DFT results

1. Bi at the Σ19 symmetric tilt grain boundary of bcc Mo with boundary plane (116) and tilt axis [1-10], Γ = 1/0.61 atoms/nm²: PBEsol (remark: only its sign in r2SCAN was checked against measurements) free-surface minus interface segregation energy per solute atom (Rice-Wang, negative = embrittling), with the solute at its as-cleaved surface site -1.66 eV
2. substitutional Sn on Al sites at the (112)[1-10] symmetric tilt grain boundary of θ-phase CuAl2, Γ = 1/0.83 atoms/nm²: RPBE (remark: not checked against measurements; the fracture surfaces are metastable) free-surface minus interface segregation energy per solute atom (Rice-Wang, negative = embrittling), with the solute at its as-cleaved surface site -0.45 eV